{"formula": "o-HfO₂", "sg": "Pca2₁", "case": "titanium–magnesium complex (TiHf–MgHf), charge -1, spin 1/2, about C1 symmetry, nucleus: O with 1 Mg at 2.08 Å and 2 Hf at 2.24 to 2.25 Å, with the most spin", "xc": "HSE06", "remark": "this charge is never the stable one; the electron may be partly the host's own", "isotropic ¹⁷O HFCC [MHz]": -47.9, "electron–nuclear dipolar coupling constant T for ¹⁷O (A∥ = A_iso + 2T) [MHz]": -126, "¹⁷O nuclear quadrupole coupling e²Qq/h [MHz]": -14.4, "quadrupolar asymmetry parameter ηQ": 0.08, "Voronoi spin population of the atom [electrons]": 0.846, "integrated s spin density inside the atomic PAW sphere [electrons]": 0.012}